formula; case; theory; remark; ⁷¹Ga NMR quadrupolar coupling parameter C_Q [MHz]
a-InGaZnO4; "Ga atom (bonded to 5 O; 3.85 Å from the defect) at an O vacancy holding two H (charge 0; as two H on metals; the missing O was bonded to 3 In and 1 Zn; nearest metals Zn at 1.9 Å, In at 2.2 Å, In at 2.2 Å, In at 2.3 Å and Zn at 3.0 Å)"; LAK on r2SCAN geometries; "such values missed their lab check; a learned potential made the glass"; 10.2